Q: What does r2SCAN with HSE06 band edges give for BaAg2MgV2O8 (P-3, trigonal)?
A: The E_C − E_F at the n-type dopability limit is 2.29 eV.

Task: estimate the r2SCAN with HSE06 band edges result for 27R-SiC (R3m) (remark: only lower bounds).
Answer: E_C − E_F at the n-type dopability limit -1.55 eV

Task: estimate the r2SCAN+rVV10 with HSE06 band edges result for CsAs2Se3 (Pnma, orthorhombic) (remark: only lower bounds).
Answer: E_C − E_F at the n-type dopability limit 0.42 eV

Q: What does r2SCAN with HSE06 band edges give for CaAl4S7 (Pmn21, orthorhombic)?
A: The E_C − E_F at the n-type dopability limit is 1.19 eV.

Task: estimate the r2SCAN with HSE06 band edges result for La3AgSiS7 (P63, hexagonal) (remark: only lower bounds).
Answer: E_C − E_F at the n-type dopability limit 0.89 eV

Task: estimate the r2SCAN+rVV10 with HSE06 band edges result for C4H6N8S2 (P21/c, monoclinic).
Answer: E_C − E_F at the n-type dopability limit 1.35 eV

Q: What does r2SCAN with HSE06 band edges give for Ba8In8O19 (Cm, monoclinic)?
A: The E_C − E_F at the n-type dopability limit is 0.13 eV.

Task: estimate the r2SCAN with HSE06 band edges result for Ag2Ta4O11 (R-3c, rhombohedral).
Answer: E_C − E_F at the n-type dopability limit 2.11 eV

Task: estimate the r2SCAN with HSE06 band edges result for HfNb3O6 (R-3, rhombohedral) (remark: only lower bounds).
Answer: E_C − E_F at the n-type dopability limit -0.32 eV

Q: What does r2SCAN with HSE06 band edges give for LaSb5O12 (R-3m, rhombohedral)?
A: The E_C − E_F at the n-type dopability limit is 0.71 eV.

Q: What does r2SCAN+rVV10 with HSE06 band edges give for Ba2P2S6 (barium hexathiohypodiphosphate) (P21/c, monoclinic)?
A: The E_C − E_F at the n-type dopability limit is 0.96 eV.

Q: What does r2SCAN with HSE06 band edges give for V2O3(SeO4)2 (C2/c)?
A: The E_C − E_F at the n-type dopability limit is 0.60 eV.

Q: What does r2SCAN with HSE06 band edges give for YPS4 (yttrium thiophosphate) (I41/acd, tetragonal)?
A: The E_C − E_F at the n-type dopability limit is 0.64 eV.

Q: What does r2SCAN+rVV10 with HSE06 band edges give for BaP4Te2 (Pnma, orthorhombic)?
A: The E_C − E_F at the n-type dopability limit is 0.14 eV.

Task: estimate the r2SCAN with HSE06 band edges result for HfV2O7 (hafnium pyrovanadate) (Pa-3, cubic) (remark: only lower bounds).
Answer: E_C − E_F at the n-type dopability limit 0.10 eV

Q: What does r2SCAN with HSE06 band edges give for Sn2O(SO4) (tin(II) oxysulfate) (P-421c, tetragonal)?
A: The E_C − E_F at the n-type dopability limit is 2.88 eV.

Q: What does r2SCAN with HSE06 band edges give for Ag7PS6 (P213, cubic)?
A: The E_C − E_F at the n-type dopability limit is 0.58 eV.

Q: What does r2SCAN+rVV10 with HSE06 band edges give for K3Au3Sb2 (R-3m, rhombohedral)?
A: The E_C − E_F at the n-type dopability limit is -0.34 eV.

Task: estimate the r2SCAN with HSE06 band edges result for Ag7TaS6 (Pc, monoclinic).
Answer: E_C − E_F at the n-type dopability limit 0.43 eV

Task: estimate the r2SCAN with HSE06 band edges result for Ca2GeSiN4 (I-4, tetragonal).
Answer: E_C − E_F at the n-type dopability limit 2.18 eV

Task: estimate the r2SCAN with HSE06 band edges result for SrV2O6 (strontium metavanadate) (C2/m, monoclinic) (remark: The perfect crystal gains by a distortion that a defect or a carrier set off in another calculation, so it is probably unstable at 0 K, and these numbers are for the undistorted form).
Answer: E_C − E_F at the n-type dopability limit 1.20 eV

Q: What does r2SCAN+rVV10 with HSE06 band edges give for Bi2Se3 (bismuth(III) selenide) (C2/m, monoclinic)?
A: The E_C − E_F at the n-type dopability limit is -0.18 eV.

Q: What does r2SCAN with HSE06 band edges give for TiNb3O6 (R-3, rhombohedral)?
A: The E_C − E_F at the n-type dopability limit is -0.37 eV.

Q: What does r2SCAN+rVV10 with HSE06 band edges give for Au2O(SeO3)2 (Pba2, orthorhombic) (remark: only lower bounds)?
A: The E_C − E_F at the n-type dopability limit is -0.45 eV.